Formula; System; Theory; Remark; Initial-state energy (molecule next to the bond) referenced to the free gas and the bare glass [eV]
porous organosilicate glass (SiCOH) with two methyl groups to three Si (modelled as Si27C18O45H54); reaction Si-O + NH3 → Si-NH2 + H-O of one molecule with one Si-O bond, at one 1.63 Å bond picked for a low product, with the attacked Si bonded to 3 O and 1 C, and the leaving O to 2 Si at an angle of 138° to the bond; PBE0-D3(BJ) on r2SCAN+rVV10 geometries; "not checked against measurements; the glass is a bond-switching model"; -0.35
amorphous HfO2; reaction Hf-O + NH3 → Hf-NH2 + H-O of one molecule with one Hf-O bond, at one 2.04 Å bond picked as typical, with the attacked Hf bonded to 6 O, and the leaving O to 3 Hf at angles of 103° and 140° to the bond; rev-vdW-DF2 on r2SCAN+rVV10 geometries; "not checked against measurements; a learned potential made the glass; other bonds change too; the search is unsure in glasses with a metal; counted from a lower form of the glass"; 0.46
amorphous hydrogenated silicon carbonitride (a-SiCN:H) containing 39 at.% hydrogen (Si36N22C28H54 model); reaction Si-N + H2S → Si-SH + H-N of one molecule with one Si-N bond, at one representative 1.73 Å Si–N bond, attacked Si coordinated by 2 N and 2 C, leaving N by 1 H and 2 Si at 121° and 123° to that bond; r2SCAN+rVV10; "not checked against measurements; the glass is a bond-switching model"; -0.33
silicon (amorphous, hydrogenated, 10 at.% H, cell formula H12Si108); reaction Si-H + HF → Si-F + H2 of one molecule with one Si-H bond, at a 1.5 Å bond chosen as representative, where the Si under attack has one H neighbor at 1.50 Å and three Si at 2.35, 2.36 and 2.36 Å, and the leaving H is bound to 1 Si; r2SCAN+rVV10; "not checked against measurements; a learned potential made the glass; some cells of the glass have a lower form"; -0.23